{"compound": "ordered Mg0.5Hg0.5Se", "space_group": "Cc, no. 9", "method": "DFT-r2SCAN", "energy per atom referenced to the Cm atomic arrangement [meV per atom]": 0.194}
{"compound": "Sr2CoZnO2Te2", "space_group": "P3m1, no. 156", "method": "MACE-MPA-0 (machine-learned potential)", "remark": "without LO-TO splitting", "ω_max(Γ) [cm^-1]": 520}